Calculated properties

| crystal | system | method | remark | free surface segregation energy E_seg (bulk Cu substitutional reference, most stable site on either fracture surface, exothermic negative) [eV] |
|---|---|---|---|---|
| fcc Cu Σ7(111) twist GB with a solute Co atom | one impurity atom per 1.16 nm² | r²SCAN | not checked against measurements | 0.01 |